Crystal & Space group & Case & Theory & E$_{f}$ [eV atom⁻¹] \\
\hline
RbMn$_{2}$CuAs$_{2}$ & I4/mmm & - & r2SCAN & -0.43 \\
skutterudite EuRu$_{4}$P$_{12}$ & - & - & r2SCAN & -0.72 \\
Ti2MoIn & F-43m & - & r2SCAN & 0.01 \\
LiGeBO$_{4}$ & I$\bar{4}$ & - & r2SCAN & -2.23 \\
Ba$_{2}$Bi$_{2}$O$_{5}$ & P2$_{1}$/c & - & PBE & -1.91 \\
LaCoAl$_{3}$ & I4mm & non-spin-polarized & r2SCAN & -0.37 \\
UNiP & P6$_{3}$/mmc & - & r2SCAN & -0.99 \\
CrVAsO$_{6}$ & P312 & - & r2SCAN & -2.00 \\
Fe2CoPtN & P4/mmm & - & r2SCAN & -0.20 \\
LiCoSCl & I2$_{1}$2$_{1}$2$_{1}$ & - & r2SCAN & -1.07 \\
La$_{2}$ThO$_{5}$ & R$\bar{3}$m & - & HSE06 & -3.70 \\
ScFe$_{2}$Ge$_{2}$ & Pbcm & - & r2SCAN & -0.37 \\
MnAuTe$_{2}$ & I$\bar{4}$2d & - & r2SCAN & -0.24 \\
LiGaSn & P6$_{3}$mc & - & r2SCAN & -0.28 \\
thortveitite-type Sc2Ge2O7 & C2/m & - & HSE06 & -2.66 \\
NaSnP & P6$_{3}$mc & - & PBE & -0.32 \\